With r2SCAN meta-GGA, we obtain for the N_{O} defect in zirconium(IV) silicate (I41/amd) (spin state with total moment 1 μB for defect charge +2 and 0 μB for defect charge +1, metastable form of the defect at charge +1) (remark: one charge is never the lowest (negative U); the same atoms are lower as another defect; such values missed their lab check) an effective phonon energy at charge +2, +2/+1 configuration coordinate of 48 meV, an energy released on relaxing charge state +1 from the equilibrium geometry of charge state +2 to its own of 1.20 eV, a S_HR in charge state +1, from the geometry of charge state +2 of 21, an effective phonon energy at charge +1, +2/+1 configuration coordinate of 50 meV and a PL band width W(0 K) for electron capture by the +2 state of 0.64 eV.
Calculations on the Ru_{Cd} defect in zinc-blende cadmium(II) telluride (F-43m) (spin state with total moment 3 μB for defect charge +1 and 4 μB for defect charge 0, metastable form of the defect at charge +1) with DD-r2SCAN (remark: a lower electronic state was found; such values missed their lab check) yield an effective phonon energy at charge +1, +1/0 configuration coordinate of 7 meV, an energy released on relaxing charge state 0 from the equilibrium geometry of charge state +1 to its own of 0.28 eV, a S_HR in charge state 0, from the geometry of charge state +1 of 31, an effective phonon energy at charge 0, +1/0 configuration coordinate of 8 meV and a PL band width W(0 K) for electron capture by the +1 state of 0.13 eV.
Calculations on Co on La's site in hexagonal La2O3 (P-3m1) (net spin 5 μB at charge +3 and 6 μB at charge +2) with r2SCAN meta-GGA (remark: the same atoms are lower as another defect; may be a broken-symmetry spin state; the spin is unsure; one charge would lose its carrier to a band; such values missed their lab check) yield an effective phonon energy at charge +3, +3/+2 configuration coordinate of 13 meV, an energy released on relaxing charge state +2 from the equilibrium geometry of charge state +3 to its own of 0.76 eV, a S_HR in charge state +2, from the geometry of charge state +3 of 32, an effective phonon energy at charge +2, +3/+2 configuration coordinate of 17 meV and a PL band width W(0 K) for electron capture by the +3 state of 0.35 eV.
Calculations on La on Hf's site next to Zr on Hf's site in monoclinic HfO2 (P21/c) (net spin 1 μB at charge 0 and 0 μB at charge -1) with r2SCAN meta-GGA (remark: such values missed their lab check) yield an effective phonon energy at charge 0, 0/-1 configuration coordinate of 21 meV, an energy released on relaxing charge state -1 from the equilibrium geometry of charge state 0 to its own of 1.19 eV, a S_HR in charge state -1, from the geometry of charge state 0 of 37, an effective phonon energy at charge -1, 0/-1 configuration coordinate of 27 meV and a PL band width W(0 K) for electron capture by the 0 state of 0.56 eV.